DFT results

r²SCAN+rVV10 predicts that amorphous Ge23Sb38Te39 (remark: a learned potential made the glass) has a mass density ρm of 5.807 g/cc, an elastic modulus (E) of 27.1 GPa, an average atomic coordination of 2.99, a mean nearest-neighbour bond distance of 2.783 angstrom and a formation energy per atom of 0.0693 eV/atom.
r²SCAN+rVV10 gives amorphous Sb15Te10Se75 (remark: a learned potential made the glass) a mass density ρm of 4.825 g/cc, an elastic modulus (E) of 15.6 GPa, a mean nearest-neighbour bond distance of 2.537 angstrom and a formation energy per atom of 0.00385 eV/atom.
r²SCAN+rVV10 gives amorphous Sb21Ag5S74 (remark: a learned potential made the glass) a mass density ρm of 3.445 g/cc, an elastic modulus (E) of 17.4 GPa, a mean nearest-neighbour bond distance of 2.380 angstrom and a formation energy per atom of -0.0479 eV/atom.
r²SCAN+rVV10 predicts that amorphous Si0.69Ca0.31O0.935N0.503 (remark: a learned potential made the glass) has a mass density ρm of 2.844 g/cc, an elastic modulus (E) of 112 GPa, a mean coordination of the cations of 4.66, a mean nearest-neighbour bond distance of 1.990 angstrom and a formation energy per atom of -2.44 eV/atom.
r²SCAN+rVV10 gives amorphous 19ZnO·81TeO2 (remark: a learned potential made the glass) a mass density ρm of 5.542 g/cc, an elastic modulus (E) of 48.0 GPa, a mean coordination of the cations of 4.07, a mean nearest-neighbour bond distance of 1.964 angstrom and a formation energy per atom of -1.17 eV/atom.
r²SCAN+rVV10 predicts that amorphous Zr41Ta31Nb28 oxide (remark: a learned potential made the glass) has a mass density ρm of 6.032 g/cc, an elastic modulus (E) of 102 GPa, a mean coordination of the cations of 6.03, a mean nearest-neighbour bond distance of 2.042 angstrom and a formation energy per atom of -3.21 eV/atom.
r²SCAN+rVV10 gives amorphous 20.1SiO2-5.8La2O3-74.1TeO2 (mol%) (remark: a learned potential made the glass) a mass density ρm of 5.104 g/cc, an elastic modulus (E) of 48.1 GPa, a mean coordination of the cations of 4.48, a mean nearest-neighbour bond distance of 2.026 angstrom and a formation energy per atom of -1.71 eV/atom.
r²SCAN+rVV10 gives amorphous 30.3La2O3-48.5TiO2-21.2Ta2O5 (mol%) (remark: a learned potential made the glass) a mass density ρm of 6.157 g/cc, an elastic modulus (E) of 90.2 GPa, a mean coordination of the cations of 6.35, a mean nearest-neighbour bond distance of 2.212 angstrom and a formation energy per atom of -3.46 eV/atom.
r²SCAN+rVV10 predicts that amorphous 71.8SiO2-18.6La2O3-9.6Al2O3 (mol%) (remark: a learned potential made the glass) has a mass density ρm of 3.807 g/cc, an elastic modulus (E) of 78.2 GPa, a mean coordination of the cations of 4.94, a mean nearest-neighbour bond distance of 2.019 angstrom and a formation energy per atom of -3.27 eV/atom.
r2SCAN gives amorphous Fe46Co21Si14B19 (remark: a learned potential made the glass) a mass density ρm of 7.077 g/cc, an average atomic coordination of 11.9, a mean nearest-neighbour bond distance of 2.444 angstrom and a formation energy per atom of -0.0725 eV/atom.
a learned potential predicts that amorphous Mg0.5Si0.5O1.369N0.087 has a ρ_mass of 2.656 g/cc, an atom density of 79.65 atoms/nm³ and an average cation CN of 4.373.
r²SCAN+rVV10 gives amorphous 42.3Y2O3-27.7ZrO2-11.5Nb2O5-18.5TiO2 (mol%) (remark: a learned potential made the glass) a mass density ρm of 5.161 g/cc, an elastic modulus (E) of 109 GPa, a mean coordination of the cations of 6.41, a mean nearest-neighbour bond distance of 2.194 angstrom and a formation energy per atom of -3.62 eV/atom.